Calculated properties

r²SCAN predicts that the (001) facet of ZrVN in P4/nmm has a work function φ of 2.53 eV.
r2SCAN+rVV10 predicts that AuSn3Se2 in I4/mmm has a V/N of 24.7 A^3/atom.
HSE06 with spin-orbit coupling where it matters, averaged at 300 K, over all directions predicts that zinc blende GeSi in F-43m has an average hole effective mass (HSE06) of 0.31 m0.
r²SCAN gives CaLa8Hf15Ir16 in P-4m2 a V/N of 22.6 A^3/atom.
r2SCAN+rVV10 gives AgUBr6 in C2 (remark: the magnetic order is undecided) a total magnetic moment per atom of 0.00 Bohr magnetons per atom.
r2SCAN+rVV10 predicts that interstitial B (B_{i}) in Ba2Zn2P3 in C2/m (remark: may include the filling of a band, with the framework broken) has a binding energy of a single interstitial B atom of -1.09 eV.
HSE predicts that Na3GaS3 in P21/c has a calculated smallest direct band-gap energy E_g,dir of 4.06 eV and a calculated E_gap with SO coupling of 4.00 eV.
r²SCAN gives the (111) facet of ZnIn2SnO6 in Ibca an E_surf of 1.01 J m⁻².
RPBE gives the (011) facet of La5RhSb2 in Pnma a RPBE ΔE_ads(*H) of -0.91 eV, an E_ads of OH (RPBE) of -2.23 eV and an E_ads(H) − E_ads(OH) (RPBE) of 1.33 eV.
r²SCAN gives the (100) facet of In2HfO5 in Pnma an E_surf of 1.09 J m⁻².
r²SCAN predicts that Ag2CdSnTe2Se2 in P1 has a V/N of 30.9 A^3/atom.
r²SCAN gives the (10-17) facet of Sc5N4 in R-3m a work function φ of 2.83 eV.
r²SCAN predicts that the (100) facet of GaCr4S8 in F-43m (remark: on (100), nearest to S) has a r²SCAN barrier height E_b for dissociative chemisorption of gaseous H2 of 1.04 eV, a dissociation barrier of adsorbed H2 (r2SCAN) of 1.13 eV and a r2SCAN transition-state energy for H2 dissociation of 1.04 eV.
r2SCANh predicts that BiInS2 in P21/m has a calculated band gap of 0.42 eV.
r²SCAN gives V8Co in C2/m an elastic shear modulus of 43 GPa and a Young's modulus E of 120 GPa.
r²SCAN gives Ag2GaAlTe4 in I-4 a bulk modulus K of 47 GPa.